Calculated properties

Task: estimate the r2SCAN meta-GGA result for a free-standing (100) nanofilm (thickness 1.16 nm) of Ir (Fm-3m) (6-atomic-layer slab, ordered Cl adsorption on the top side at a coverage of 6.7 × 10¹⁴ atoms/cm², conduction along [001] at 300 K) (remark: not checked against measurements).
Answer: width-normalized ballistic conductance at ΔEF = -0.2 eV 21.5 G₀/nm, width-normalized ballistic conductance at ΔEF = -0.1 eV 19.9 G₀/nm, width-normalized ballistic conductance at ΔEF = +0.1 eV 19.1 G₀/nm and width-normalized ballistic conductance at ΔEF = +0.2 eV 18.5 G₀/nm

Q: What does PBEsol on rescaled r²SCAN geometries give for a free-standing (110) nanofilm (thickness 0.4 nm) of Rh (Fm-3m) (3 ML, T = 300 K, I ∥ [001]) (remark: not checked against measurements; functionals differ widely on its moments)?
A: The width-normalized ballistic conductance at ΔEF = -0.2 eV is 6.78 G₀/nm, the width-normalized ballistic conductance at ΔEF = -0.1 eV is 6.53 G₀/nm, the width-normalized ballistic conductance at ΔEF = +0.1 eV is 9.75 G₀/nm and the width-normalized ballistic conductance at ΔEF = +0.2 eV is 10.7 G₀/nm.